* aluminum monoxycarbide [No. 122]: r2SCAN+rVV10 net magnetic moment μ 0.00 μB per atom
* Ti2VB3 [Cmcm]: DFT (r2SCAN) net magnetic moment μ 0.00 μB per atom